[GGA-PBEsol] Mg2Cd2S3Te (R3m), Bi substituting for Te, 1 in 4: substitution energy E_sub = 2.19 eV
[HSE06] TbCuGe (P6₃mc): calculated bandgap = 0.00 eV
[r²SCAN] Mg2C (Fm-3m), Pd substituting for Mg, 1 in 32: substitution energy E_sub = 1.91 eV
[HSE06] BaCaHgBi₂(110) surface (Cmc2₁), 9.4 Å slab (remark: doubtful: it includes the strain energy of another functional's geometry): surface energy = 0.56 J m⁻²